DFT results

At the RPBE on r2SCAN geometries level, an Ta atom occupying an Ir site in amorphous Ir$_{45}$Ta$_{55}$ (site average) (remark: not checked against measurements; a learned potential made the glass; only 1 site gave a value; sites were chosen for an easy hop of the host's atom) shows an E$_{bind}$ to an adjacent Ir vacancy (> 0 for attraction) of -0.23 eV. According to transition-state theory on rev-vdW-DF2//r2SCAN+rVV10, the reaction N-Si(NCO)3* + NH3 → N-Si(NCO)2(NH2)* + HNCO (co-reactant's ligand exchange; following N-H* + Si(NCO)4 → N-Si(NCO)3* + HNCO; the grafted Si is bonded to one NH of the surface) on β-Si$_{3}$N$_{4}$(0001) with NH$_{2}$ at 6.0 × 10¹⁴ cm⁻² and NH at 6.0 × 10¹⁴ cm⁻² (slab area 1.50 nm² per cell) (remark: r2SCAN+rVV10 missed its lab check on barriers; a higher saddle may lie on the way; the products lie above the transition state) has a base-10 log of the elementary-step rate constant, in s⁻¹, from the adsorbed initial state at 300 °C of 7.8 and a base-10 log of the elementary-step rate constant, in s⁻¹, from the adsorbed initial state at 400 °C of 8.3. At the HSE level, interstitial F in ZrSiO4 (space group I41/amd) (in the lowest form on its migration path) (remark: a rival form or path lies close; not checked against measurements) shows a relaxation volume for q = +1, E$_{F}$ at the VBM of 8.9 Å³ and a defect relaxation volume in charge state +1 at E$_{F}$ = E$_{CBM}$ of 13.3 Å³. According to r²SCAN, a Zn atom (bonded to 4 O; 3.89 Å from the defect) at an O vacancy (charge +2; the missing O was bonded to 4 Zn; nearest metals Zn at 2.5 Å, Zn at 2.6 Å, Zn at 2.6 Å, Zn at 2.9 Å and Zn at 3.0 Å) in amorphous In-Ga-Zn oxide (In:Ga:Zn = 5:1:6) (remark: not checked against measurements; a learned potential made the glass; without the cell's charged background, about 0.2 eV higher per unit of positive charge; with the core hole its sign may differ) has a Zn 1s XPS binding energy shift (initial-state approximation) referenced to the mean of all Zn sites in the defect-free film of 0.44 eV and an initial-state Zn 1s core-level binding energy shift relative to the same atom in the defect-free structure of 0.30 eV. At the HISS level, a missing Si atom near the SiO$_{2}$/4H-SiC(1-100) interface (4H-SiC region, 2.1 Å from interface no. 2, 4 C in the site's first coordination shell) (remark: one site in one model; a metastable level in HSE06; the same calculation in HSE06 missed its lab check) shows a (-1/-2) charge transition level above the VBM of 4H-SiC of 3.08 eV. According to r2SCAN ΔSCF on r2SCAN+rVV10 geometries, a surface Ti atom (bonded to 5 O, and to O of the adsorbate; 1.6 Å below the adsorbate-free surface's top heavy atom) beside the adsorbed product of the step O-Ti(C5Me5)(OMe)2* + H2O → O-Ti(C5Me5)(OH)(OMe)* + MeOH (earlier: Ti(C5Me5)(OMe)3 binds at O-H and loses OMe as MeOH) on surface-hydroxylated anatase TiO$_{2}$(001) (4.7 OH_t/nm²) (adsorbed at an areal density of 0.78/nm²) (remark: its lab check passed, but had no case like this; the real surface's full reconstruction is left out; the product may have lower forms; less sure for a transition metal in a compound) has an initial-state term of ΔE$_{B}$(Ti 2p3/2) relative to the substrate line of -0.02 eV. According to PBEsol on HSE06 geometries, La$_\text{Zr}$-La$_\text{Zr}$ in ordered Hf$_{0.5}$Zr$_{0.5}$O$_{2}$ (space group Pc) (polar orthorhombic phase, Hf and Zr in alternate (001) planes, charge -1, spin 1/2, about C1 symmetry, nucleus: Hf with 7 O at 2.00 to 2.36 Å, 2.08 Å from the atom with the most spin) (remark: this charge is never the stable one) has a N↑ − N↓ in the atom's Voronoi cell of -0.007 electrons. At the r2SCAN on HSE06 geometries level, Ga$_\text{Al}$-Hf$_\text{Al}$ in AlN (charge 0, spin 1/2, about C1 symmetry, nucleus: N with 4 Al at 1.87 to 1.90 Å, 3.56 Å from the atom with the most spin) (remark: the sign means little, as η is near 1) shows an e²Qq/h (¹⁴N) of 0.15 MHz. According to HSE, O interstitial near the amorphous HfO$_{2}$/amorphous In$_{2}$O$_{3}$ interface (z = 6.9 Å into a-In$_{2}$O$_{3}$ (z = 0 at interface 1), nearest bonded atoms 2 O at q = +2 and 4 In at q = -2) (remark: one site in one model) has a total spin magnetisation in charge state 0 of 0.00 Bohr magnetons, an O–O bond length, the shortest bond of the O atom, in charge state 0 of 1.428 Å and an intrinsic atomic orbital (IAO) partial charge of O in charge state 0 of -0.44 e. According to ωB97M-V/C-PCM//B3LYP-D4, the cleavage of the Si–N bond in the silicon nitride model cluster Si(NH$_{2}$)$_{2}$(OH)-N(SiH$_{3}$)$_{2}$ by aqueous HF$_{2}$⁻ in the presence of NH$_{4}$⁺ (microsolvated by 3 additional H2O, c(preassociated etchant) = 1 mol/L, associative path) (remark: this method missed its lab check) has a ΔG of the product complex vs. separated reactants (25 °C) of -42.9 kJ/mol. According to DD-PBE0 on HSE06 geometries, Si$_\text{Ga}$-V$_\text{P}$ in GaP (q = -1, S = 1/2, approximately C1 symmetry) (remark: a lower, rearranged state exists) has a total spin population on the Ga atoms of 0.57 electrons, a total spin population on the P atoms of 0.38 electrons and a total spin population on the Si atoms of 0.05 electrons. According to BEEF-vdW on rescaled rev-vdW-DF2 geometries, subsurface B_i at the Ni-terminated δ-Ni$_{2}$Si(100) surface (b < a < c setting, B coverage 1.9 nm⁻², lowest-energy site ≤ 2.15 Å deep) (remark: the same calculation in rev-vdW-DF2 missed its lab check on pure metals) has an E$_{rel}$ with respect to B_ads of -0.58 eV. At the r2SCAN+rVV10 level, the reaction O-H* + ZnMe2 → O-ZnMe* + CH4 (first ligand exchange) on hydroxylated monoclinic-phase HfO$_{2}$(-111) at 2.3 terminal plus 2.3 bridging OH per nm² (slab area 1.31 nm² per cell) (remark: the reference surface relaxed to a lower form) shows a Zn–O interatomic distance for the new bond in the product structure of 1.94 Å. According to r2SCAN on HSE06 geometries, N on O's site next to a vacancy of O in hexagonal La2O3 (space group P-3m1) (charge 0, spin 1/2, on the O site with 6 La at a mean 2.73 Å and the O site with 4 La at a mean 2.39 Å, about Cs symmetry, nucleus: La with 6 O at 2.30 to 2.71 Å, 3.91 Å from the atom with the most spin, mean of 2 alike) has a N↑ − N↓ in the atom's Voronoi cell of 0.130 electrons. According to a collision-limit estimate on ωB97M(2)//PBE0-D3(BJ), the gas-phase reaction Co(Me-amd)3 → Co(Me-amd)2 + Me-amd (Me-amd: N,N'-dimethylacetamidinato) (remark: not checked against measurements; the functionals disagree widely; far from the other functionals; a ground state's spin is unsure) has a log10 of an upper bound on the high-pressure rate constant in s⁻¹ at 300 °C of -1.9. According to ωB97M-V//ωB97X-D3(BJ), the gas-phase insertion MoCp2Cl2 + SiCl2 → Mo(SiCl3)Cp2Cl (remark: this method missed its lab check on transition metals' reaction enthalpies) has a heat of reaction ΔH at 298 K of -249.5 kJ/mol, a ΔG of reaction at 100 °C and 1 bar of -174.9 kJ/mol, a ΔG of reaction at 200 °C and 1 bar of -154.5 kJ/mol, a ΔG of reaction at 300 °C and 1 bar of -134.2 kJ/mol and a ΔG of reaction at 400 °C and 1 bar of -114.0 kJ/mol.